Crystal; Case; Functional; Remark; net charge of the reacting H atom from Bader analysis of the transition state [e]; net charge of the reacting Br atom from Bader analysis of the transition state [e]
otherwise H-covered diamond(001)-2×1; reaction Br* + H* → HBr(g) (recombinative desorption) at the two atoms of one dimer (C-Br and C-H), 1.01 nm² cell; r2SCAN+rVV10; "the saddle covers only part of the step; the saddle may be that of another motion; the surface rearranged as it relaxed"; 0.19; -0.29